DFT results

WMoGe2Si2 (Cmmm), Al substituting for Ge, 1 in 12 / DFT-PBE / density of states N(E) averaged over approximately E_F ± 0.4 eV: 0.209 states/eV per atom